tetragonal Sc$_5$Rh$_4$Si$_{10}$ in P4/mbm / DFT (r2SCAN) / electrons per atom (filled shells, Sc 3d) 1.9 / band centre from the Fermi level (filled shells, Sc 3d) -2.31 eV / electrons per atom (filled shells, Rh 4d) 8.4 / band centre from the Fermi level (filled shells, Rh 4d) -3.72 eV / electrons per atom (filled shells, Si 3p) 2.9 / band centre from the Fermi level (filled shells, Si 3p) -3.69 eV
Sc5NiAl4 in P4/mmm / DFT (r2SCAN) / plasma frequency 3.30 eV / rms Fermi velocity 4.27 ×10⁵ m/s / resistivity times mean free path 21.0 ×10⁻¹⁶ Ω m² / lowest plasma frequency 2.55 eV / highest plasma frequency 3.61 eV / resistivity times mean free path along best axis 17.7 ×10⁻¹⁶ Ω m²
rhombohedral KAg$_2$Zn$_2$Cl$_7$ in R32 / r²SCAN+rVV10 / energy above hull 124 meV/atom / cohesive energy 2.86 eV/atom / density 2.54 g/cm³
hexagonal CaPt$_2$Zn$_3$ in P6/mmm / DFT (r2SCAN) / resistivity times mean free path along worst axis 22.6 ×10⁻¹⁶ Ω m²